First-principles data

transition-state theory on optB88-vdW//r2SCAN+rVV10 predicts that the reaction Ru(tmm)(CO)3 → Ru(tmm)(CO)2* + CO (Ru(tmm)(CO)3 = tricarbonyl(trimethylenemethane)ruthenium) at a full inhibitor layer of HCOOH (bound by HCOOH + OH* → CHO2* + H2O; 1.4 per nm²) on model SiOCH: methylated a-SiO2, 2.8 Si-CH3 nm⁻², 1.4 OH nm⁻² (1.45 nm² supercell, gas pressure 10 Pa) (remark: not checked against measurements; an unconfirmed saddle; one patch of a glass that a learned potential made; the slab may have a lower form; with estimated vibrations) has an Arrhenius activation energy E_a with the adsorbed state as initial state, T = 250 °C of 1.65 eV, a log10 of the forward rate constant from the adsorbed state (s⁻¹) at 250 °C of -2.8, a log10(k_−1/s⁻¹) for the reverse step at 250 °C of 9.4 and a lg of the reactive collision probability at the surface at 250 °C of -15.2.